Calculated properties

r2SCAN+rVV10 run on Bi₂CuSnSe₅ [#36] finished: states at the Fermi level per eV per atom of its element (Bi 6s) = 0.010, states at the Fermi level per eV per atom of its element (Bi 6p) = 0.10, states at the Fermi level per eV per atom of its element (Cu 3d) = 0.16, states at the Fermi level per eV per atom of its element (Sn 5s) = 0.52, states at the Fermi level per eV per atom of its element (Sn 5p) = 0.070, states at the Fermi level per eV per atom of its element (Se 4p) = 0.28
r²SCAN run on WFeRuZn [F-43m] finished: states at the Fermi level per eV per atom of its element (W 5d) = 0.25, states at the Fermi level per eV per atom of its element (Fe 3d) = 1.18, states at the Fermi level per eV per atom of its element (Ru 4d) = 0.53, states at the Fermi level per eV per atom of its element (Zn 3d) = 0.019
r²SCAN run on ZrNiH₃ [#63] finished: states at the Fermi level per eV per atom of its element (Zr 4d) = 0.61, states at the Fermi level per eV per atom of its element (Ni 3d) = 0.52, states at the Fermi level per eV per atom of its element (H 1s) = 0.019
r²SCAN run on CaCuN [#123] finished: states at the Fermi level per eV per atom of its element (Ca 3d) = 0.10, states at the Fermi level per eV per atom of its element (Cu 3d) = 0.11, states at the Fermi level per eV per atom of its element (N 2p) = 0.16
r²SCAN run on SrPd₆As₄ [#187] finished: states at the Fermi level per eV per atom of its element (Sr 4d) = 0.34, states at the Fermi level per eV per atom of its element (Pd 4d) = 0.41, states at the Fermi level per eV per atom of its element (As 4s) = 0.087, states at the Fermi level per eV per atom of its element (As 4p) = 0.57
r²SCAN run on BaMgSn [#129] finished: states at the Fermi level per eV per atom of its element (Ba 5d) = 0.082, states at the Fermi level per eV per atom of its element (Sn 5s) = 0.001, states at the Fermi level per eV per atom of its element (Sn 5p) = 0.15
r²SCAN run on Pu4C2Cl5 [Immm] finished: states at the Fermi level per eV per atom of its element (Pu 6d) = 0.14, states at the Fermi level per eV per atom of its element (Pu 5f) = 1.09, states at the Fermi level per eV per atom of its element (C 2p) = 0.029, states at the Fermi level per eV per atom of its element (Cl 3p) = 0.012
r2SCAN+rVV10 run on Sr₄YSe₅ [#87] finished: states at the Fermi level per eV per atom of its element (Sr 4d) = 0.32, states at the Fermi level per eV per atom of its element (Y 4d) = 1.01, states at the Fermi level per eV per atom of its element (Se 4p) = 0.037
r²SCAN run on Sc₄FeRh [#15] finished: states at the Fermi level per eV per atom of its element (Sc 3d) = 0.73, states at the Fermi level per eV per atom of its element (Fe 3d) = 0.75, states at the Fermi level per eV per atom of its element (Rh 4d) = 0.26
r²SCAN run on ScAl3 [I4/mmm] finished: states at the Fermi level per eV per atom of its element (Sc 3d) = 0.76, states at the Fermi level per eV per atom of its element (Al 3p) = 0.23
r²SCAN run on Zr₂Co₂Ga [#71] finished: states at the Fermi level per eV per atom of its element (Zr 4d) = 0.87, states at the Fermi level per eV per atom of its element (Co 3d) = 0.50, states at the Fermi level per eV per atom of its element (Ga 4s) = 0.015, states at the Fermi level per eV per atom of its element (Ga 4p) = 0.32
r²SCAN run on MnAg₂Au [#25] finished: states at the Fermi level per eV per atom of its element (Mn 3d) = 0.35, states at the Fermi level per eV per atom of its element (Ag 4d) = 0.040, states at the Fermi level per eV per atom of its element (Au 5d) = 0.064
r²SCAN run on Sc2Mg2Pd [I4/mmm] finished: states at the Fermi level per eV per atom of its element (Sc 3d) = 0.67, states at the Fermi level per eV per atom of its element (Pd 4d) = 0.17
r²SCAN run on Cu₂NiBS₄ [#82] finished: states at the Fermi level per eV per atom of its element (Cu 3d) = 0.18, states at the Fermi level per eV per atom of its element (Ni 3d) = 0.43, states at the Fermi level per eV per atom of its element (B 2p) = 0.013, states at the Fermi level per eV per atom of its element (S 3p) = 0.19
r²SCAN run on Ba₂Pt₄GaGe₃ [#115] finished: states at the Fermi level per eV per atom of its element (Ba 5d) = 0.57, states at the Fermi level per eV per atom of its element (Pt 5d) = 0.35, states at the Fermi level per eV per atom of its element (Ga 4s) = 0.042, states at the Fermi level per eV per atom of its element (Ga 4p) = 0.70, states at the Fermi level per eV per atom of its element (Ge 4s) = 0.056, states at the Fermi level per eV per atom of its element (Ge 4p) = 0.60
r²SCAN run on YMgNiCu [F-43m] finished: states at the Fermi level per eV per atom of its element (Y 4d) = 1.03, states at the Fermi level per eV per atom of its element (Ni 3d) = 0.53, states at the Fermi level per eV per atom of its element (Cu 3d) = 0.088
r²SCAN run on YCoRh₂C [#123] finished: states at the Fermi level per eV per atom of its element (Y 4d) = 0.058, states at the Fermi level per eV per atom of its element (Co 3d) = 0.48, states at the Fermi level per eV per atom of its element (Rh 4d) = 0.37, states at the Fermi level per eV per atom of its element (C 2p) = 0.12
r²SCAN run on PdPt14Al [Amm2] finished: states at the Fermi level per eV per atom of its element (Pd 4d) = 1.36, states at the Fermi level per eV per atom of its element (Pt 5d) = 1.56, states at the Fermi level per eV per atom of its element (Al 3p) = 0.15
r²SCAN run on MgZr₂Se₄ [#10] finished: states at the Fermi level per eV per atom of its element (Zr 4d) = 1.10, states at the Fermi level per eV per atom of its element (Se 4p) = 0.11
r²SCAN run on Sr₂Cu₃Ge₅ [#72] finished: states at the Fermi level per eV per atom of its element (Sr 4d) = 0.20, states at the Fermi level per eV per atom of its element (Cu 3d) = 0.10, states at the Fermi level per eV per atom of its element (Ge 4s) = 0.038, states at the Fermi level per eV per atom of its element (Ge 4p) = 0.32
r²SCAN run on CaLaRh₄ [#216] finished: states at the Fermi level per eV per atom of its element (Ca 3d) = 0.11, states at the Fermi level per eV per atom of its element (La 5d) = 0.28, states at the Fermi level per eV per atom of its element (La 4f) = 0.045, states at the Fermi level per eV per atom of its element (Rh 4d) = 0.89
r2SCAN+rVV10 run on MgPtSe₂ [#71] finished: states at the Fermi level per eV per atom of its element (Pt 5d) = 0.036, states at the Fermi level per eV per atom of its element (Se 4p) = 0.044
r²SCAN run on NiRhZn4 [C2/m] finished: states at the Fermi level per eV per atom of its element (Ni 3d) = 0.36, states at the Fermi level per eV per atom of its element (Rh 4d) = 0.44, states at the Fermi level per eV per atom of its element (Zn 3d) = 0.009
r²SCAN run on SrPd₆Ga₄ [#187] finished: states at the Fermi level per eV per atom of its element (Sr 4d) = 0.46, states at the Fermi level per eV per atom of its element (Pd 4d) = 0.24, states at the Fermi level per eV per atom of its element (Ga 4s) = 0.063, states at the Fermi level per eV per atom of its element (Ga 4p) = 0.41
r²SCAN run on WIr₂Pt [#40] finished: states at the Fermi level per eV per atom of its element (W 5d) = 0.60, states at the Fermi level per eV per atom of its element (Ir 5d) = 0.63, states at the Fermi level per eV per atom of its element (Pt 5d) = 0.48
r²SCAN run on Y₃ScZn₈ [#160] finished: states at the Fermi level per eV per atom of its element (Y 4d) = 1.04, states at the Fermi level per eV per atom of its element (Sc 3d) = 1.44, states at the Fermi level per eV per atom of its element (Zn 3d) = 0.012
r²SCAN run on CaCoGa₂ [#63] finished: states at the Fermi level per eV per atom of its element (Ca 3d) = 0.35, states at the Fermi level per eV per atom of its element (Co 3d) = 1.26, states at the Fermi level per eV per atom of its element (Ga 4s) = 0.044, states at the Fermi level per eV per atom of its element (Ga 4p) = 0.40
r²SCAN run on La₂CoCuAg [#11] finished: states at the Fermi level per eV per atom of its element (La 5d) = 0.93, states at the Fermi level per eV per atom of its element (La 4f) = 0.097, states at the Fermi level per eV per atom of its element (Co 3d) = 0.49, states at the Fermi level per eV per atom of its element (Cu 3d) = 0.073, states at the Fermi level per eV per atom of its element (Ag 4d) = 0.038
r²SCAN run on ordered Sc₃In₀.₅Al₀.₅ [#123] finished: states at the Fermi level per eV per atom of its element (Sc 3d) = 0.74, states at the Fermi level per eV per atom of its element (In 5s) = 0.003, states at the Fermi level per eV per atom of its element (In 5p) = 0.15, states at the Fermi level per eV per atom of its element (Al 3p) = 0.18
r²SCAN run on YCu8Zn4 [I4/mmm] finished: states at the Fermi level per eV per atom of its element (Y 4d) = 0.94, states at the Fermi level per eV per atom of its element (Cu 3d) = 0.086, states at the Fermi level per eV per atom of its element (Zn 3d) = 0.010
r²SCAN run on Mg₈Pd₂Pt [#71] finished: states at the Fermi level per eV per atom of its element (Pd 4d) = 0.086, states at the Fermi level per eV per atom of its element (Pt 5d) = 0.14
r²SCAN run on SrPd₃Bi₂ [#12] finished: states at the Fermi level per eV per atom of its element (Sr 4d) = 0.32, states at the Fermi level per eV per atom of its element (Pd 4d) = 0.28, states at the Fermi level per eV per atom of its element (Bi 6s) = 0.041, states at the Fermi level per eV per atom of its element (Bi 6p) = 0.58